Simulation summary

crystal, case, method, remark, result
a-In–Ga–Zn–O with cation ratio In:Ga:Zn = 1:3:2, "In atom (bonded to 6 O; 2.82 Å from the defect) at an O vacancy holding two H (charge +2; as one H on metal and a hydroxyl; the missing O was bonded to 1 In, 1 Ga and 2 Zn; nearest metals Ga at 1.7 Å, Zn at 2.1 Å, Zn at 2.3 Å, In at 2.8 Å and Ga at 3.5 Å)", DFT (r2SCAN), "not checked against measurements; a learned potential made the glass; without the cell's charged background, about 0.2 eV higher per unit of positive charge; with the core hole its sign may differ", initial-state In 1s core-level binding energy shift relative to the In average in the defect-free film 0.17 eV; initial-state chemical shift of the In 1s XPS binding energy from the same atom's defect-free value 0.02 eV
aqueous cleavage of the Si-O bond of SiF3-OSO2OH (a cluster model of SiO2 in sulfuric acid) by HF2⁻, "with 3 extra explicit water molecules and 1 M etchant, via an associative route", PBE0-D3(BJ)/SMD//B3LYP-D4, this method missed its lab check; the change with temperature is unreliable, "log₁₀(k_TST/s⁻¹) per bond (80 °C, [etchant] = 1 M) 9.3"
magnesium monoxide (MgO), "Al_Mg–v_Mg complex, in the lowest-energy configuration along its migration path", DFT (r2SCAN), a rival form or path lies close; not checked against measurements, "trace of the relaxation volume tensor for q = -1, E_F at the VBM -1.4 Å^3; relaxation volume for q = -1, E_F at the CBM -11.2 Å^3"
O substituting for one Nb atom at a depth of 4.6 Å in Nb(110), O moves off-site on relaxation, rev-vdW-DF2, this method missed its lab check on pure metals, "O-for-Nb substitutional energy with μ(O) = E(H₂O, gas) − E(H₂, gas) and μ(Nb) = E(solid Nb) per atom 0.26 eV"